Simulation summary

RbSc2Cl6 (C2/m) by r2SCAN → modulus of rigidity (G) 8 GPa, modulus of elasticity 21 GPa
AlZr3N2 (#194) by PBEsol → modulus of rigidity (G) 117 GPa, modulus of elasticity 287 GPa
Sc6TcPd5 (#65), neutral vacancy on the Sc sublattice (V_Sc), scandium-rich environment by r2SCAN → E_f 2.74 eV
LiIn2I3 (#62) by r2SCAN → calculated density 4.51 g/cm3, formation energy ΔEcp relative to the most competing phases 32 meV atom⁻¹, cohesive energy (E_coh) 2.48 eV atom⁻¹
Tl2Se (P-3m1) by rev-vdW-DF2 → magnetic moment 0.00 μB per atom
CaLaZnNbO6 (#7), non-spin-polarized by r2SCAN → volume per atom 12.4 A^3/atom
ScCu2 (#139) by PBEsol → formation energy -0.25 eV atom⁻¹
CsHgBi (P63/mmc), (11-24) surface by RPBE → surface formation energy 0.11 J m-2